Calculated properties

Crystal & System & Method & Remark & Result \\
\hline
unsupported 5-cation-layer HfO2 (111) slab cleaved from the centrosymmetric orthorhombic Pbcn phase & orientation given for a 4.9 × 5.7 × 5.2 Å bulk cell, each surface carrying 4 adsorbed H2O per 48 Å² & PBEsol on r2SCAN+rVV10 geometries & the same calculation in r2SCAN+rVV10 missed its lab check; the bare film is only metastable & mean H2O uptake energy per molecule, relative to the adsorbate-free film (negative if downhill) -1.343 eV \\
freestanding (001)-oriented tetragonal ZrO2 (P42/nmc) thin film with a thickness of 6 cation layers & indices referred to a 3.6 × 3.6 × 5.2 Å cell, 2 O adsorbed as peroxide per 26 Å² surface cell on each side & r2SCAN on r2SCAN+rVV10 geometries & not checked against measurements; the bare film is only metastable & reaction energy per O added to the bare film as a peroxide from O2 (negative if favourable) 0.431 eV \\
free-standing (011) slab of polar orthorhombic (Pca21) Hf0.5Zr0.5O2 with 8 cation layers & c polar axis, Hf and Zr ordered in alternate planes, -3% biaxial in-plane strain, 1 pairs of OH⁻ (positive face) and H⁺ (negative face) per 35 Å² cell & LDA on r2SCAN+rVV10 geometries & not checked against measurements; the bare film is only metastable; it may have no barrier to the lower form; only metastable & E_ads per charge pair put on the faces of the bare film by taking up H2O (negative if favourable) -4.587 eV \\